## monoclinic GaZnMgPN$_4$ [Pc]
HSE06 results
bulk elastic modulus: 185 GPa

## BeAg2SnTe2S2 [C2]
PET-OMat-S (machine-learned potential) results
polycrystalline shear wave velocity: 1.694 km/s
Debye temperature from elastic constants: 191.2 K

## γ′-Ni3Al [Pm-3m], Co substituting for Al, 1 in 8
r²SCAN results
substitution energy: 1.81 eV

## cubic Mg-Ru-Ni-Al compound MgRuNiAl [F-43m], neutral antisite Al on the Ni sublattice, 32 atoms/cell
r²SCAN results
D(E) averaged from about 0.4 eV below to about 0.4 eV above E$_F$: 0.312 states/eV per atom

## Zr-Nb compound Zr$_2$Nb, (100) film, ≈8 Å thick, Nb → Ta substitution at the outermost Nb sites
LDA results
WF: 3.60 eV

## hexagonal LaSF [P-6m2], (11-20) slab, 12.3 Å thin film
HSE06 results
calculated direct gap E$_g$,dir: 2.826 eV
experiment: bulk LaSF (tetragonal, PbFCl type, P4/nmm): optical gap = 3.0 eV (diffuse reflectance)

## CuSiO3 [Pmma], Li substituting for Si, 12.5% Li
r2SCAN+D3(BJ) results
remark: not the ground state
net spin magnetisation per cell: 7 Bohr magnetons
maximum local spin moment: 0.757 Bohr magnetons

## monoclinic TaInOBr$_4$ [C2], sheet, 2L
r2SCAN+rVV10 results
m$_e$*: 0.52 m_0

## monoclinic yttrium palladium silicide Y$_2$Pd$_2$Si [C2/m]
LAK results
D(E) averaged from about 0.4 eV below to about 0.4 eV above E$_F$: 0.570 states/eV per atom

## tetragonal nickel antimonide Ni$_8$Sb [I4/mmm]
GGA-PBEsol results
minimum optical phonon frequency ω$_{min}$ at the Γ point (imaginary modes negative): 144.2 cm-1

## zirconium tantalum carbide ZrTaC, (110) film, slab thickness of about 9 Å, indexed in the ordered cell, C atoms nearest the surface replaced with Si
GGA-PBEsol results
D(E) averaged from about 0.2 eV below to about 0.2 eV above E$_F$: 0.835 states/eV per atom

## CSi3 [Cmme]
r²SCAN results
mean atomic volume: 16.5 Å3/atom

## rhombohedral zirconium tin sulfide Zr$_4$SnS$_8$ [R-3m], neutral interstitial Zr, 26-atom host supercell, chemical potentials taken from the elemental phases
HSE06 results
remark: doubtful: it includes the strain energy of another functional's geometry
ΔE$_f$: -0.55 eV

## KB3H8 [P21/m], Zn substituting for B (4-fold site), 8.33% Zn
MGGAC results
net spin magnetisation per cell: 0.999 Bohr magnetons
maximum local spin moment: 0.178 Bohr magnetons

## triclinic SnCoCu$_4$SiS$_7$ [P1]
r²SCAN results
remark: not the ground state
mean nearest-neighbour (NN) distance of tin for a coordination number of 4: 2.446 angstrom

## CaCo2P2, (100) film, about 8 Å thick (on the ordered crystal's own axes)
GGA-PBEsol results
lattice parameter along the a axis: 3.844 angstrom
length of lattice vector b: 9.122 angstrom
average nearest-neighbour interatomic distance: 2.318 angstrom
thickness t measured between outermost atomic centres: 6.128 angstrom